Calculations on a Ga atom (neighbours O at 1.81, 1.83, 1.86 and 1.94 Å; nearest metal In at 2.98 Å; 5.4 Å from the defect) at an O vacancy holding one H (charge 0; as H on metal; the missing O was bonded to 3 In; nearest metals In at 2.0 Å, In at 2.2 Å, In at 2.4 Å, Zn at 3.4 Å and Zn at 3.5 Å) in amorphous In-Ga-Zn oxide (In:Ga:Zn = 3:1:2) with HSE06 on r2SCAN geometries (remark: not checked against measurements; a learned potential made the glass; it may ionize in a larger cell; this method's Ga and In couplings were 30 to 70% too small in two measured radicals; the isotropic part lacks core polarization; this form is never the stable one in HSE06) yield an isotropic component of the ⁶⁹Ga hyperfine coupling tensor of 113 MHz, a ⁶⁹Ga principal HFCC (smallest in magnitude) of 110 MHz, a principal ⁶⁹Ga hyperfine coupling constant of intermediate magnitude of 110 MHz and a principal value of A(⁶⁹Ga) with the largest magnitude of 120 MHz.
Calculations on a Ga atom (neighbours O at 1.87, 1.89, 1.92, 1.95 and 1.97 Å; nearest metal Ga at 2.82 Å; 4.1 Å from the defect) at an O vacancy (charge +1; the missing O was bonded to 3 Ga; nearest metals Ga at 2.0 Å, Ga at 2.4 Å, Ga at 2.5 Å, Ga at 3.1 Å and Zn at 3.5 Å) in amorphous Ga-Zn oxide (Ga:Zn = 5:1) with LAK on r2SCAN geometries (remark: not checked against measurements; a learned potential made the glass; the isotropic part lacks core polarization; this form is never the stable one in HSE06) yield an isotropic component of the ⁶⁹Ga hyperfine coupling tensor of 38.4 MHz, a ⁶⁹Ga principal HFCC (smallest in magnitude) of 36.6 MHz, a principal ⁶⁹Ga hyperfine coupling constant of intermediate magnitude of 37.7 MHz and a principal value of A(⁶⁹Ga) with the largest magnitude of 40.7 MHz.
Calculations on a Ga atom (neighbours O at 1.81, 1.85, 1.89 and 1.90 Å; nearest metal Ga at 2.91 Å; 4.27 Å from the defect) at an O vacancy (charge +1; the missing O was bonded to 3 Ga; nearest metals Ga at 1.8 Å, Ga at 1.9 Å, Ga at 2.6 Å, Ga at 3.1 Å and Ga at 3.5 Å) in amorphous Ga2O3 with HSE06 on r2SCAN geometries (remark: not checked against measurements; a learned potential made the glass; this method's Ga and In couplings were 30 to 70% too small in two measured radicals; the isotropic part lacks core polarization; this form is never the stable one in HSE06) yield an isotropic component of the ⁶⁹Ga hyperfine coupling tensor of 103 MHz, a ⁶⁹Ga principal HFCC (smallest in magnitude) of 98.0 MHz, a principal ⁶⁹Ga hyperfine coupling constant of intermediate magnitude of 99.0 MHz and a principal value of A(⁶⁹Ga) with the largest magnitude of 112 MHz.
With DFT (r2SCAN), we obtain for a Ga atom (neighbours O at 1.83, 1.86, 1.87 and 1.97 Å; nearest metal Zn at 2.99 Å; 4.58 Å from the defect) at an O vacancy (charge +1; the missing O was bonded to 1 Ga and 2 Zn; nearest metals Ga at 1.8 Å, Zn at 1.8 Å, Zn at 1.8 Å, Zn at 3.1 Å and Zn at 3.4 Å) in a-Ga-Zn-O (cation ratio Ga:Zn = 1:5) (remark: not checked against measurements; a learned potential made the glass; this method's Ga and In couplings were 30 to 70% too small in two measured radicals; the isotropic part lacks core polarization; this form is never the stable one in HSE06) an isotropic component of the ⁶⁹Ga hyperfine coupling tensor of 107 MHz, a ⁶⁹Ga principal HFCC (smallest in magnitude) of 103 MHz, a principal ⁶⁹Ga hyperfine coupling constant of intermediate magnitude of 103 MHz and a principal value of A(⁶⁹Ga) with the largest magnitude of 115 MHz.
Calculations on a Ga atom (neighbours O at 1.82, 1.83 and 1.85 Å; nearest metal Ga at 2.91 Å; 1.92 Å from the defect) with the most spin in its sphere at an O vacancy (charge +1; the missing O was bonded to 2 Ga and 1 Zn; nearest metals Ga at 1.6 Å, Ga at 1.9 Å, Zn at 2.1 Å, Zn at 3.8 Å and Ga at 3.8 Å) in amorphous In-Ga-Zn oxide (In:Ga:Zn = 1:3:2) with HSE06 on r2SCAN geometries (remark: not checked against measurements; a learned potential made the glass; this method's Ga and In couplings were 30 to 70% too small in two measured radicals; the isotropic part lacks core polarization; this form is never the stable one in HSE06) yield an isotropic component of the ⁶⁹Ga hyperfine coupling tensor of 1125 MHz, a ⁶⁹Ga principal HFCC (smallest in magnitude) of 1063 MHz, a principal ⁶⁹Ga hyperfine coupling constant of intermediate magnitude of 1066 MHz and a principal value of A(⁶⁹Ga) with the largest magnitude of 1248 MHz.
Calculations on a Ga atom (neighbours O at 1.92, 1.92, 1.94, 1.95 and 1.97 Å; nearest metal Ga at 2.84 Å; 4.21 Å from the defect) at an O vacancy (charge +1; the missing O was bonded to 1 Ga and 3 Zn; nearest metals Ga at 1.6 Å, Zn at 2.0 Å, Zn at 2.0 Å, Zn at 2.6 Å and Zn at 3.5 Å) in amorphous mixed oxide of indium, gallium and zinc in the atomic proportions 1:3:6 with LAK on r2SCAN geometries (remark: not checked against measurements; a learned potential made the glass; the isotropic part lacks core polarization; this form is never the stable one in HSE06) yield an isotropic component of the ⁶⁹Ga hyperfine coupling tensor of 43.7 MHz, a ⁶⁹Ga principal HFCC (smallest in magnitude) of 40.8 MHz, a principal ⁶⁹Ga hyperfine coupling constant of intermediate magnitude of 41.5 MHz and a principal value of A(⁶⁹Ga) with the largest magnitude of 48.9 MHz.
Calculations on a Ga atom (neighbours O at 1.81, 1.81 and 1.88 Å; nearest metal Zn at 2.54 Å; 3.49 Å from the defect) at an O vacancy holding one H (charge 0; as H on metal; the missing O was bonded to 1 In and 2 Zn; nearest metals Zn at 1.9 Å, In at 2.4 Å, Zn at 2.9 Å, Ga at 3.1 Å and Ga at 3.4 Å) in low-density a-InGaZnO4 (ρ = 5.24 g/cm³) with HSE06 on r2SCAN geometries (remark: not checked against measurements; a learned potential made the glass; the structure isn't a minimum in HSE06; this method's Ga and In couplings were 30 to 70% too small in two measured radicals; the isotropic part lacks core polarization; this form is never the stable one in HSE06) yield an isotropic component of the ⁶⁹Ga hyperfine coupling tensor of 911 MHz, a ⁶⁹Ga principal HFCC (smallest in magnitude) of 837 MHz, a principal ⁶⁹Ga hyperfine coupling constant of intermediate magnitude of 839 MHz and a principal value of A(⁶⁹Ga) with the largest magnitude of 1058 MHz.
Calculations on a Ga atom (neighbours O at 1.84, 1.85, 1.86 and 1.95 Å; nearest metal Zn at 2.76 Å; 4.65 Å from the defect) at an O vacancy (charge +1; the missing O was bonded to 1 Ga and 2 Zn; nearest metals Zn at 1.6 Å, Zn at 2.0 Å, Ga at 2.8 Å, Ga at 3.2 Å and Ga at 3.4 Å) in a-Ga-Zn-O (cation ratio Ga:Zn = 1:1) with DFT (r2SCAN) (remark: not checked against measurements; a learned potential made the glass; this method's Ga and In couplings were 30 to 70% too small in two measured radicals; the isotropic part lacks core polarization; this form is never the stable one in HSE06) yield an isotropic component of the ⁶⁹Ga hyperfine coupling tensor of 51.7 MHz, a ⁶⁹Ga principal HFCC (smallest in magnitude) of 50.4 MHz, a principal ⁶⁹Ga hyperfine coupling constant of intermediate magnitude of 50.7 MHz and a principal value of A(⁶⁹Ga) with the largest magnitude of 54.0 MHz.
Calculations on a Ga atom (neighbours O at 1.83, 1.84 and 1.86 Å; nearest metal Zn at 2.81 Å; 1.77 Å from the defect) with the most spin in its sphere at an O vacancy (charge +1; the missing O was bonded to 2 Ga and 1 Zn; nearest metals Zn at 1.8 Å, Ga at 1.8 Å, Ga at 2.3 Å, Zn at 3.5 Å and In at 3.6 Å) in amorphous mixed oxide of indium, gallium and zinc in the atomic proportions 1:4:1 with DFT (r2SCAN) (remark: not checked against measurements; a learned potential made the glass; this method's Ga and In couplings were 30 to 70% too small in two measured radicals; the isotropic part lacks core polarization; this form is never the stable one in HSE06) yield an isotropic component of the ⁶⁹Ga hyperfine coupling tensor of 1770 MHz, a ⁶⁹Ga principal HFCC (smallest in magnitude) of 1696 MHz, a principal ⁶⁹Ga hyperfine coupling constant of intermediate magnitude of 1699 MHz and a principal value of A(⁶⁹Ga) with the largest magnitude of 1916 MHz.
With LAK on r2SCAN geometries, we obtain for a Ga atom (neighbours O at 1.86, 1.87, 1.96 and 2.08 Å; H at 1.70 Å; nearest metal In at 3.08 Å; 1.7 Å from the defect) at an O vacancy holding two H (charge +1; as two H on metals; the missing O was bonded to 1 In, 1 Ga and 1 Zn; nearest metals Zn at 1.7 Å, Ga at 2.0 Å, In at 2.3 Å, Ga at 2.8 Å and Zn at 3.6 Å) in amorphous mixed oxide of indium, gallium and zinc in the atomic proportions 2:1:1 (remark: a learned potential made the glass; the structure isn't a minimum in HSE06; the isotropic part lacks core polarization; this form is never the stable one in HSE06) an isotropic component of the ⁶⁹Ga hyperfine coupling tensor of 185 MHz, a ⁶⁹Ga principal HFCC (smallest in magnitude) of 161 MHz, a principal ⁶⁹Ga hyperfine coupling constant of intermediate magnitude of 164 MHz and a principal value of A(⁶⁹Ga) with the largest magnitude of 231 MHz.
With DFT (r2SCAN), we obtain for a Ga atom (neighbours O at 1.89, 1.91, 1.92, 1.95 and 1.96 Å; nearest metal Ga at 2.93 Å; 4.8 Å from the defect) at an O vacancy (charge +1; the missing O was bonded to 1 In and 3 Ga; nearest metals Ga at 1.8 Å, Ga at 1.8 Å, Ga at 2.3 Å, In at 2.8 Å and Ga at 3.1 Å) in a-In-Ga-O (cation ratio In:Ga = 1:2) (remark: not checked against measurements; a learned potential made the glass; this method's Ga and In couplings were 30 to 70% too small in two measured radicals; the isotropic part lacks core polarization; this form is never the stable one in HSE06) an isotropic component of the ⁶⁹Ga hyperfine coupling tensor of 46.5 MHz, a ⁶⁹Ga principal HFCC (smallest in magnitude) of 44.5 MHz, a principal ⁶⁹Ga hyperfine coupling constant of intermediate magnitude of 44.8 MHz and a principal value of A(⁶⁹Ga) with the largest magnitude of 50.3 MHz.
Calculations on a Ga atom (neighbours O at 1.86, 1.86, 1.87 and 1.92 Å; H at 1.99 Å; nearest metal Zn at 2.89 Å; 1.99 Å from the defect) at interstitial H (charge 0; as H on metal; nearest metals Zn at 1.7 Å, Ga at 2.0 Å, In at 2.9 Å, In at 3.0 Å and Ga at 3.2 Å) in amorphous mixed oxide of indium, gallium and zinc in the atomic proportions 2:1:2 with HSE06 on r2SCAN geometries (remark: a learned potential made the glass; the structure isn't a minimum in HSE06; this method's Ga and In couplings were 30 to 70% too small in two measured radicals; the isotropic part lacks core polarization; this form is never the stable one in HSE06) yield an isotropic component of the ⁶⁹Ga hyperfine coupling tensor of -140 MHz, a ⁶⁹Ga principal HFCC (smallest in magnitude) of -135 MHz, a principal ⁶⁹Ga hyperfine coupling constant of intermediate magnitude of -142 MHz and a principal value of A(⁶⁹Ga) with the largest magnitude of -144 MHz.
With DFT (r2SCAN), we obtain for a Ga atom (neighbours O at 1.85, 1.86, 1.89 and 1.90 Å; nearest metal Zn at 2.79 Å; 2.99 Å from the defect) at interstitial H (charge 0; as H on metal; nearest metals Zn at 1.8 Å, Ga at 2.5 Å, Ga at 2.9 Å, Ga at 3.0 Å and Ga at 3.1 Å) in amorphous In-Ga-Zn oxide (In:Ga:Zn = 1:2:1) (remark: a learned potential made the glass; this method's Ga and In couplings were 30 to 70% too small in two measured radicals; the isotropic part lacks core polarization; this form is never the stable one in HSE06) an isotropic component of the ⁶⁹Ga hyperfine coupling tensor of -17.9 MHz, a ⁶⁹Ga principal HFCC (smallest in magnitude) of -17.3 MHz, a principal ⁶⁹Ga hyperfine coupling constant of intermediate magnitude of -18.0 MHz and a principal value of A(⁶⁹Ga) with the largest magnitude of -18.3 MHz.
With HSE06 on r2SCAN geometries, we obtain for a Ga atom (neighbours O at 1.86, 1.87, 1.88 and 1.94 Å; nearest metal Ga at 2.81 Å; 1.96 Å from the defect) at an O vacancy (charge +1; the missing O was bonded to 1 In and 2 Ga; nearest metals Ga at 1.9 Å, Ga at 2.0 Å, In at 2.5 Å, In at 2.9 Å and Ga at 3.2 Å) in a-In-Ga-O (cation ratio In:Ga = 1:1) (remark: not checked against measurements; a learned potential made the glass; it may ionize in a larger cell; this method's Ga and In couplings were 30 to 70% too small in two measured radicals; the isotropic part lacks core polarization; this form is never the stable one in HSE06) an isotropic component of the ⁶⁹Ga hyperfine coupling tensor of 233 MHz, a ⁶⁹Ga principal HFCC (smallest in magnitude) of 209 MHz, a principal ⁶⁹Ga hyperfine coupling constant of intermediate magnitude of 214 MHz and a principal value of A(⁶⁹Ga) with the largest magnitude of 276 MHz.
With LAK on r2SCAN geometries, we obtain for a Ga atom (neighbours O at 1.81, 1.84, 1.86 and 1.87 Å; nearest metal Zn at 2.78 Å; 5.83 Å from the defect) at an O vacancy holding one H (charge 0; as H on metal; the missing O was bonded to 2 Ga and 1 Zn; nearest metals Zn at 1.9 Å, Ga at 2.0 Å, Ga at 2.5 Å, Ga at 2.7 Å and Ga at 3.2 Å) in amorphous Ga-Zn oxide (Ga:Zn = 2:1) (remark: not checked against measurements; a learned potential made the glass; the isotropic part lacks core polarization; this form is never the stable one in HSE06) an isotropic component of the ⁶⁹Ga hyperfine coupling tensor of 55.0 MHz, a ⁶⁹Ga principal HFCC (smallest in magnitude) of 52.2 MHz, a principal ⁶⁹Ga hyperfine coupling constant of intermediate magnitude of 52.2 MHz and a principal value of A(⁶⁹Ga) with the largest magnitude of 60.6 MHz.
Calculations on a Ga atom (neighbours O at 1.80, 1.81, 1.84 and 1.93 Å; nearest metal Zn at 3.07 Å; 4.36 Å from the defect) at an O vacancy (charge +1; the missing O was bonded to 2 Ga and 1 Zn; nearest metals Ga at 1.7 Å, Ga at 2.2 Å, Ga at 3.1 Å, Zn at 3.3 Å and Zn at 3.4 Å) in amorphous mixed oxide of indium, gallium and zinc in the atomic proportions 1:1:2 with DFT (r2SCAN) (remark: not checked against measurements; a learned potential made the glass; this method's Ga and In couplings were 30 to 70% too small in two measured radicals; the isotropic part lacks core polarization; this form is never the stable one in HSE06) yield an isotropic component of the ⁶⁹Ga hyperfine coupling tensor of 93.0 MHz, a ⁶⁹Ga principal HFCC (smallest in magnitude) of 89.0 MHz, a principal ⁶⁹Ga hyperfine coupling constant of intermediate magnitude of 90.0 MHz and a principal value of A(⁶⁹Ga) with the largest magnitude of 101 MHz.
Calculations on a Ga atom (neighbours O at 1.84, 1.84, 1.87 and 1.88 Å; nearest metal Ga at 3.02 Å; 2.66 Å from the defect) at interstitial H (charge 0; as H on metal; nearest metals Zn at 1.8 Å, Zn at 2.3 Å, Zn at 2.4 Å, Ga at 2.7 Å and Ga at 2.8 Å) in a-Ga-Zn-O (cation ratio Ga:Zn = 1:2) with HSE06 on r2SCAN geometries (remark: a learned potential made the glass; the structure isn't a minimum in HSE06; this method's Ga and In couplings were 30 to 70% too small in two measured radicals; the isotropic part lacks core polarization; this form is never the stable one in HSE06) yield an isotropic component of the ⁶⁹Ga hyperfine coupling tensor of -39.0 MHz, a ⁶⁹Ga principal HFCC (smallest in magnitude) of -37.9 MHz, a principal ⁶⁹Ga hyperfine coupling constant of intermediate magnitude of -38.6 MHz and a principal value of A(⁶⁹Ga) with the largest magnitude of -40.5 MHz.
Calculations on a Ga atom (neighbours O at 1.84, 1.87, 1.88 and 1.88 Å; nearest metal Ga at 3.23 Å; 4.31 Å from the defect) at an O vacancy holding one H (charge 0; as H on metal; the missing O was bonded to 2 In and 2 Ga; nearest metals In at 1.7 Å, Zn at 1.8 Å, Ga at 2.2 Å, Ga at 3.2 Å and Ga at 3.6 Å) in amorphous mixed oxide of indium, gallium and zinc in the atomic proportions 2:3:1 with DFT (r2SCAN) (remark: not checked against measurements; a learned potential made the glass; it may ionize in a larger cell; this method's Ga and In couplings were 30 to 70% too small in two measured radicals; the isotropic part lacks core polarization; this form is never the stable one in HSE06) yield an isotropic component of the ⁶⁹Ga hyperfine coupling tensor of 115 MHz, a ⁶⁹Ga principal HFCC (smallest in magnitude) of 112 MHz, a principal ⁶⁹Ga hyperfine coupling constant of intermediate magnitude of 112 MHz and a principal value of A(⁶⁹Ga) with the largest magnitude of 121 MHz.
With DFT (r2SCAN), we obtain for a Ga atom (neighbours O at 1.82, 1.84 and 1.92 Å; nearest metal Zn at 2.62 Å; 2.21 Å from the defect) with the most spin in its sphere at an O vacancy holding one H (charge 0; as H on metal; the missing O was bonded to 2 Ga and 2 Zn; nearest metals Zn at 1.4 Å, Ga at 1.9 Å, Ga at 2.3 Å, Zn at 2.6 Å and Zn at 3.0 Å) in amorphous mixed oxide of indium, gallium and zinc in the atomic proportions 1:1:4 (remark: not checked against measurements; a learned potential made the glass; this method's Ga and In couplings were 30 to 70% too small in two measured radicals; the isotropic part lacks core polarization; this form is never the stable one in HSE06) an isotropic component of the ⁶⁹Ga hyperfine coupling tensor of 1194 MHz, a ⁶⁹Ga principal HFCC (smallest in magnitude) of 1133 MHz, a principal ⁶⁹Ga hyperfine coupling constant of intermediate magnitude of 1137 MHz and a principal value of A(⁶⁹Ga) with the largest magnitude of 1311 MHz.
Calculations on a Ga atom (neighbours O at 1.83, 1.84, 1.87 and 1.91 Å; nearest metal Ga at 3.07 Å; 4.69 Å from the defect) at an O vacancy (charge +1; the missing O was bonded to 3 Ga; nearest metals Ga at 1.7 Å, Ga at 1.9 Å, Ga at 2.3 Å, In at 3.5 Å and Ga at 3.7 Å) in a-In-Ga-O (cation ratio In:Ga = 1:5) with DFT (r2SCAN) (remark: not checked against measurements; a learned potential made the glass; this method's Ga and In couplings were 30 to 70% too small in two measured radicals; the isotropic part lacks core polarization; this form is never the stable one in HSE06) yield an isotropic component of the ⁶⁹Ga hyperfine coupling tensor of 32.9 MHz, a ⁶⁹Ga principal HFCC (smallest in magnitude) of 31.2 MHz, a principal ⁶⁹Ga hyperfine coupling constant of intermediate magnitude of 31.6 MHz and a principal value of A(⁶⁹Ga) with the largest magnitude of 35.7 MHz.